Computed values

chalcopyrite CdSnP2 in I-42d, electrons by HSE06 + spin-orbit coupling -> Seebeck coefficient S at T = 900 K and doping concentration 1e+18 cm⁻³ -346 uV/K, Seebeck coefficient S at T = 900 K and doping concentration 1e+19 cm⁻³ -169 uV/K, Seebeck coefficient S at T = 900 K and doping concentration 1e+20 cm⁻³ -93 uV/K
rhombohedral Rb2Sr(SeO4)2 in R-3m, no. 166, conduction electrons by r²SCAN + spin-orbit coupling -> Seebeck coefficient S at T = 900 K and doping concentration 1e+18 cm⁻³ -555 uV/K, Seebeck coefficient S at T = 900 K and doping concentration 1e+19 cm⁻³ -358 uV/K, Seebeck coefficient S at T = 900 K and doping concentration 1e+20 cm⁻³ -174 uV/K
orthorhombic La3SbO7 in Cmcm, no. 63, mobile holes (h⁺) by r²SCAN + spin-orbit coupling -> Seebeck coefficient S at T = 900 K and doping concentration 1e+18 cm⁻³ 757 uV/K, Seebeck coefficient S at T = 900 K and doping concentration 1e+19 cm⁻³ 559 uV/K, Seebeck coefficient S at T = 900 K and doping concentration 1e+20 cm⁻³ 361 uV/K, Seebeck coefficient S at T = 900 K and doping concentration 1e+21 cm⁻³ 171 uV/K
tetragonal Tl2CdGeTe4 in I-42m, no. 121, conduction electrons by HSE06 + spin-orbit coupling -> Seebeck coefficient S at T = 900 K and doping concentration 1e+18 cm⁻³ -207 uV/K, Seebeck coefficient S at T = 900 K and doping concentration 1e+19 cm⁻³ -409 uV/K, Seebeck coefficient S at T = 900 K and doping concentration 1e+20 cm⁻³ -250 uV/K, Seebeck coefficient S at T = 900 K and doping concentration 1e+21 cm⁻³ -86 uV/K
triclinic ordered CuIn0.75Al0.25Se2 in P1, no. 1, mobile holes (h⁺) by r²SCAN + spin-orbit coupling (remark: The undoped crystal's own electrons and holes change the coefficient by 10 μV/K or more up to 10¹⁹ per cm³ at 600 K and up to 10²⁰ at 900 K, and the second set's often at heavier doping and lower temperature too. Those values, of which some even have their sign reversed, hang on the gap, and on giving electrons and holes the same relaxation time. r2SCAN usually makes a gap too narrow. HSE06 gives these bands a gap of 1.01 eV) -> Seebeck coefficient S at T = 900 K and doping concentration 1e+18 cm⁻³ -135 uV/K, Seebeck coefficient S at T = 900 K and doping concentration 1e+19 cm⁻³ 16 uV/K, Seebeck coefficient S at T = 900 K and doping concentration 1e+20 cm⁻³ 316 uV/K, Seebeck coefficient S at T = 900 K and doping concentration 1e+21 cm⁻³ 153 uV/K
tetragonal CuIn3P2S2 in P-4m2, no. 115, mobile holes (h⁺) by r²SCAN + spin-orbit coupling (remark: The undoped crystal's own electrons and holes change the coefficient by 10 μV/K or more up to 10¹⁸ per cm³ at 300 K, up to 10¹⁹ at 600 K and up to 10²⁰ at 900 K, and the second set's often at heavier doping and lower temperature too. Those values, of which some even have their sign reversed, hang on the gap, and on giving electrons and holes the same relaxation time. r2SCAN usually makes a gap too narrow. HSE06 gives these bands a gap of 1.02 eV) -> Seebeck coefficient S at T = 900 K and doping concentration 1e+18 cm⁻³ -143 uV/K, Seebeck coefficient S at T = 900 K and doping concentration 1e+19 cm⁻³ -96 uV/K, Seebeck coefficient S at T = 900 K and doping concentration 1e+20 cm⁻³ 294 uV/K, Seebeck coefficient S at T = 900 K and doping concentration 1e+21 cm⁻³ 182 uV/K
tetragonal ordered Mg0.4Cd0.2Zn0.4S in I-4m2, no. 119, conduction electrons by r²SCAN + spin-orbit coupling -> Seebeck coefficient S at T = 900 K and doping concentration 1e+18 cm⁻³ -451 uV/K, Seebeck coefficient S at T = 900 K and doping concentration 1e+19 cm⁻³ -257 uV/K, Seebeck coefficient S at T = 900 K and doping concentration 1e+20 cm⁻³ -95 uV/K
SrMo2O4(AsO4)2 in P21/c, electrons by r²SCAN + spin-orbit coupling -> Seebeck coefficient S at T = 900 K and doping concentration 1e+18 cm⁻³ -806 uV/K, Seebeck coefficient S at T = 900 K and doping concentration 1e+19 cm⁻³ -608 uV/K, Seebeck coefficient S at T = 900 K and doping concentration 1e+20 cm⁻³ -409 uV/K, Seebeck coefficient S at T = 900 K and doping concentration 1e+21 cm⁻³ -213 uV/K
ScGa7N8 in Cm, electrons by r²SCAN + spin-orbit coupling -> Seebeck coefficient S at T = 900 K and doping concentration 1e+18 cm⁻³ -438 uV/K, Seebeck coefficient S at T = 900 K and doping concentration 1e+19 cm⁻³ -245 uV/K, Seebeck coefficient S at T = 900 K and doping concentration 1e+20 cm⁻³ -91 uV/K
orthorhombic ScInSe3 in Cmc21, no. 36, conduction electrons by r²SCAN + spin-orbit coupling (remark: The undoped crystal's own electrons and holes change the coefficient by 10 μV/K or more up to 10¹⁸ per cm³ at 900 K, and the second set's often at heavier doping and lower temperature too. Those values hang on the gap, and on giving electrons and holes the same relaxation time. r2SCAN usually makes a gap too narrow. HSE06 gives these bands a gap of 1.29 eV) -> Seebeck coefficient S at T = 900 K and doping concentration 1e+18 cm⁻³ -432 uV/K, Seebeck coefficient S at T = 900 K and doping concentration 1e+19 cm⁻³ -448 uV/K, Seebeck coefficient S at T = 900 K and doping concentration 1e+20 cm⁻³ -255 uV/K, Seebeck coefficient S at T = 900 K and doping concentration 1e+21 cm⁻³ -78 uV/K
monoclinic bismuth disulfide in C2/m, no. 12, conduction electrons by r²SCAN + spin-orbit coupling (remark: The undoped crystal's own electrons and holes change the coefficient by 10 μV/K or more up to 10¹⁸ per cm³ at 900 K, and the second set's often at heavier doping and lower temperature too. Those values hang on the gap, and on giving electrons and holes the same relaxation time. r2SCAN usually makes a gap too narrow. HSE06 gives these bands a gap of 1.47 eV) -> Seebeck coefficient S at T = 900 K and doping concentration 1e+18 cm⁻³ -545 uV/K, Seebeck coefficient S at T = 900 K and doping concentration 1e+19 cm⁻³ -451 uV/K, Seebeck coefficient S at T = 900 K and doping concentration 1e+20 cm⁻³ -257 uV/K, Seebeck coefficient S at T = 900 K and doping concentration 1e+21 cm⁻³ -87 uV/K
trigonal SrCa2As2 in P-3m1, no. 164, conduction electrons by HSE06 + spin-orbit coupling -> Seebeck coefficient S at T = 900 K and doping concentration 1e+18 cm⁻³ -701 uV/K, Seebeck coefficient S at T = 900 K and doping concentration 1e+19 cm⁻³ -503 uV/K, Seebeck coefficient S at T = 900 K and doping concentration 1e+20 cm⁻³ -308 uV/K, Seebeck coefficient S at T = 900 K and doping concentration 1e+21 cm⁻³ -134 uV/K
trigonal copper(I) phosphate in P-3m1, no. 164, conduction electrons by r²SCAN + spin-orbit coupling (remark: The undoped crystal's own electrons and holes change the coefficient by 10 μV/K or more up to 10¹⁸ per cm³ at 600 K and up to 10¹⁹ at 900 K, and the second set's often at heavier doping and lower temperature too. Those values hang on the gap, and on giving electrons and holes the same relaxation time. r2SCAN usually makes a gap too narrow. HSE06 gives these bands a gap of 1.96 eV) -> Seebeck coefficient S at T = 900 K and doping concentration 1e+18 cm⁻³ -354 uV/K, Seebeck coefficient S at T = 900 K and doping concentration 1e+19 cm⁻³ -381 uV/K, Seebeck coefficient S at T = 900 K and doping concentration 1e+20 cm⁻³ -272 uV/K, Seebeck coefficient S at T = 900 K and doping concentration 1e+21 cm⁻³ -91 uV/K
cubic Tl3ScF6 in Fm-3m, no. 225, mobile holes (h⁺) by HSE06 + spin-orbit coupling -> Seebeck coefficient S at T = 900 K and doping concentration 1e+18 cm⁻³ 784 uV/K, Seebeck coefficient S at T = 900 K and doping concentration 1e+19 cm⁻³ 585 uV/K, Seebeck coefficient S at T = 900 K and doping concentration 1e+20 cm⁻³ 387 uV/K, Seebeck coefficient S at T = 900 K and doping concentration 1e+21 cm⁻³ 187 uV/K
orthorhombic tantalum dioxyfluoride in Imma, no. 74, conduction electrons by HSE06 + spin-orbit coupling -> Seebeck coefficient S at T = 900 K and doping concentration 1e+18 cm⁻³ -708 uV/K, Seebeck coefficient S at T = 900 K and doping concentration 1e+19 cm⁻³ -511 uV/K, Seebeck coefficient S at T = 900 K and doping concentration 1e+20 cm⁻³ -319 uV/K, Seebeck coefficient S at T = 900 K and doping concentration 1e+21 cm⁻³ -150 uV/K
monoclinic ordered AgInTe0.5S1.5 in C2, no. 5, mobile holes (h⁺) by r²SCAN + spin-orbit coupling (remark: The undoped crystal's own electrons and holes change the coefficient by 10 μV/K or more up to 10¹⁹ per cm³ at 900 K, and the second set's often at heavier doping and lower temperature too. Those values hang on the gap, and on giving electrons and holes the same relaxation time. r2SCAN usually makes a gap too narrow. HSE06 gives these bands a gap of 1.29 eV) -> Seebeck coefficient S at T = 900 K and doping concentration 1e+18 cm⁻³ 17 uV/K, Seebeck coefficient S at T = 900 K and doping concentration 1e+19 cm⁻³ 512 uV/K, Seebeck coefficient S at T = 900 K and doping concentration 1e+20 cm⁻³ 339 uV/K, Seebeck coefficient S at T = 900 K and doping concentration 1e+21 cm⁻³ 170 uV/K